| Compound | Symmetry | System | Theory | Valence band maximum below the vacuum level [eV] |
|---|---|---|---|---|
| CrAsTe | Pca21 | (100) surface, 9.4 Å film | SCAN+rVV10 | 5.1 |